DD-PBE0 on HSE06 geometries predicts that the B-H pair (B(Si)–H(i)) in sinoite (disilicon dinitride oxide) (charge +1, spin 1/2, about C1 symmetry, nucleus: N with 1 B at 1.52 Å and 2 Si at 1.73 to 1.74 Å, 2.57 Å from the atom with the most spin) has an a_iso(¹⁴N) of 3.32 MHz, a nitrogen-14 anisotropic hyperfine parameter (A∥ − a)/2 of 3.22 MHz, a ¹⁴N nuclear quadrupole coupling constant of -2.24 MHz and a ∫(ρ↑ − ρ↓) dV over the atom's Voronoi cell of 0.057 electrons.

PBEsol on HSE06 geometries gives the O-O pair (O(i)–O(i)) in beta-silicon nitride (charge -1, spin 1/2, about C1 symmetry, nucleus: N with 1 N at 1.36 Å and 2 Si at 1.73 to 1.75 Å, 1.36 Å from the atom with the most spin) an a_iso(¹⁴N) of -2.72 MHz, a nitrogen-14 anisotropic hyperfine parameter (A∥ − a)/2 of 5.41 MHz and a ∫(ρ↑ − ρ↓) dV over the atom's Voronoi cell of 0.104 electrons.

HSE06 gives Mg on Si's site next to N on O's site in α-quartz SiO2 (P3221) (charge -1, spin 1, about C1 symmetry, nucleus: N with 1 Si at 1.76 Å and 1 Mg at 2.12 Å, part of the defect and with the most spin) an a_iso(¹⁴N) of 16.4 MHz, a nitrogen-14 anisotropic hyperfine parameter (A∥ − a)/2 of -22.0 MHz, a ¹⁴N nuclear quadrupole coupling constant of -5.57 MHz, an asymmetry parameter of the electric-field-gradient (EFG) tensor of 0.01, a ∫(ρ↑ − ρ↓) dV over the atom's Voronoi cell of 1.815 electrons and an integrated s spin density inside the atomic PAW sphere of 0.035 electrons.

HSE06 gives C on B's site in BN (F-43m) (charge 0, spin 1/2, about C3v symmetry, nucleus: N with 4 B at 1.55 to 1.57 Å, 2.95 Å from the atom with the most spin, mean of 3 alike) (remark: this charge is never the stable one) an a_iso(¹⁴N) of 2.92 MHz, a nitrogen-14 anisotropic hyperfine parameter (A∥ − a)/2 of 0.15 MHz, a ¹⁴N nuclear quadrupole coupling constant of 0.08 MHz, a ∫(ρ↑ − ρ↓) dV over the atom's Voronoi cell of 0.001 electrons and an integrated s spin density inside the atomic PAW sphere of 0.001 electrons.

DD-PBE0 on HSE06 geometries predicts that the N-vacancy pair (N(O)–Va(O)) in IGZO (P2/m, monoclinic) (Ga and Zn ordered in rows, charge 0, spin 1/2, on the O site with 2 Ga and 2 Zn at a mean 1.99 Å and the O site with 2 Ga and 2 Zn at a mean 2.03 Å, about C1 symmetry, nucleus: N with 2 Ga at 1.86 to 1.92 Å and 2 Zn at 1.98 to 2.00 Å, part of the defect, 3.77 Å from the atom with the most spin) (remark: this charge is never the stable one) has an a_iso(¹⁴N) of 18.7 MHz, a nitrogen-14 anisotropic hyperfine parameter (A∥ − a)/2 of 2.80 MHz, a ¹⁴N nuclear quadrupole coupling constant of 1.13 MHz and a ∫(ρ↑ − ρ↓) dV over the atom's Voronoi cell of 0.057 electrons.

DD-PBE0 on HSE06 geometries gives the vacancy-H pair (Va(Ga)–H(i)) in wurtzite gallium nitride (P63mc, hexagonal) (charge -1, spin 1/2, about C1 symmetry, nucleus: N with 4 Ga at 1.95 to 1.96 Å, 2.98 Å from the atom with the most spin, the lower in isotropic coupling's size of 2 such) an a_iso(¹⁴N) of 4.10 MHz, a nitrogen-14 anisotropic hyperfine parameter (A∥ − a)/2 of 2.03 MHz, a ¹⁴N nuclear quadrupole coupling constant of -0.07 MHz and a ∫(ρ↑ − ρ↓) dV over the atom's Voronoi cell of 0.035 electrons.

PBEsol on HSE06 geometries gives N on Si's site next to Zn on Si's site in diamond cubic Si (Fd-3m) (charge 0, spin 1/2, about Cs symmetry, nucleus: N with 3 Si at 1.90 Å, part of the defect, 4.1 Å from the atom with the most spin) an a_iso(¹⁴N) of -0.07 MHz, a nitrogen-14 anisotropic hyperfine parameter (A∥ − a)/2 of 0.45 MHz, a ¹⁴N nuclear quadrupole coupling constant of -1.93 MHz and a ∫(ρ↑ − ρ↓) dV over the atom's Voronoi cell of 0.007 electrons.

DD-PBE0 on HSE06 geometries predicts that Ge incorporated on the N sublattice (Ge(N)) in wurtzite aluminum nitride (charge +2, spin 3/2, about C3v symmetry, nucleus: N with 4 Al at 1.86 to 1.90 Å, 2.96 Å from the atom with the most spin, mean of 3 alike) has an a_iso(¹⁴N) of 5.76 MHz, a nitrogen-14 anisotropic hyperfine parameter (A∥ − a)/2 of 1.77 MHz, a ¹⁴N nuclear quadrupole coupling constant of -0.26 MHz and a ∫(ρ↑ − ρ↓) dV over the atom's Voronoi cell of 0.102 electrons.

r2SCAN on HSE06 geometries predicts that the N-N pair (N(O)–N(O)) in sapphire (alumina) (charge -1, spin 1/2, about C1 symmetry, nucleus: N with 4 Al at 1.84 to 1.99 Å, part of the defect, 2.61 Å from the atom with the most spin) (remark: in a test radical the isotropic part was over 25% off the all-electron value) has an a_iso(¹⁴N) of 24.7 MHz and a nitrogen-14 anisotropic hyperfine parameter (A∥ − a)/2 of 14.0 MHz.

PBEsol on HSE06 geometries predicts that the N-vacancy pair (N(O)–Va(Zn)) in wurtzite zinc oxide (P63mc, hexagonal) (charge 0, spin 1/2, about C1 symmetry, nucleus: N with 1 O at 1.37 Å and 2 Zn at 1.99 Å, part of the defect and with the most spin) (remark: this charge is never the stable one) has an a_iso(¹⁴N) of 27.9 MHz, a nitrogen-14 anisotropic hyperfine parameter (A∥ − a)/2 of 31.7 MHz, a ¹⁴N nuclear quadrupole coupling constant of -4.96 MHz and a ∫(ρ↑ − ρ↓) dV over the atom's Voronoi cell of 0.633 electrons.

r2SCAN on HSE06 geometries predicts that Ge on In's site next to N on O's site in bixbyite In2O3 (Ia-3) (charge +1, spin 1/2, on the In site with 6 O at a mean 2.18 Å, about C1 symmetry, nucleus: N with 1 Ge at 1.96 Å and 3 In at 2.21 to 2.50 Å, part of the defect and with the most spin) (remark: this charge is never the stable one; in a test radical the isotropic part was over 25% off the all-electron value) has an a_iso(¹⁴N) of 51.5 MHz and a nitrogen-14 anisotropic hyperfine parameter (A∥ − a)/2 of 36.7 MHz.

r2SCAN on HSE06 geometries predicts that a N interstitial defect (N(i)) in ordered Hf0.5Zr0.5O2 (Pc, monoclinic) (polar orthorhombic phase, Hf and Zr in alternate (001) planes, charge 0, spin 1/2, about C1 symmetry, nucleus: N with 1 O at 1.34 Å, 1 Hf at 2.11 Å and 2 Zr at 2.12 to 2.89 Å, part of the defect and with the most spin) (remark: in a test radical the isotropic part was over 25% off the all-electron value) has an a_iso(¹⁴N) of 46.3 MHz and a nitrogen-14 anisotropic hyperfine parameter (A∥ − a)/2 of 37.6 MHz.